Simulation summary

Compound & Symmetry & Theory & Remark & TaWMoP$_3$–TaWMoAs$_3$ mixing energy (Amm2 endmembers as reference) [meV per atom] \\
\hline
TaWMoAsP$_2$ & Cm & r2SCAN meta-GGA & doubtful: it includes the strain energy of another functional's geometry & 17.69 \\